DFT results

amorphous SiO2 with 4.1 OH per nm², etch step (*O)3SiCl + HCl(g) → (*O)2SiCl2 + *OH (HCl breaking the Si-O back bond), at the Si that starts bonded to O at 1.61, O at 1.62, O at 1.64 and Cl at 2.04 Å, whose 1.64 Å bond breaks, 1.45 nm² cell | HSE06-D3(BJ)//r²SCAN+rVV10 (remark: one patch of a glass that a learned potential made; one site of one small amorphous model; the reference surface relaxed to a lower form; the surface is metastable, as it has a lower form) | calculated gap of the thin slab with its surface states (before the step) 7.37 eV | highest occupied level of the slab (before the step, relative to vacuum) -8.89 eV | lowest unoccupied level of the slab (before the step, relative to vacuum) -1.52 eV | calculated gap of the thin slab with its surface states (at the transition state) 6.30 eV | calculated gap of the thin slab with its surface states (with the products adsorbed) 7.35 eV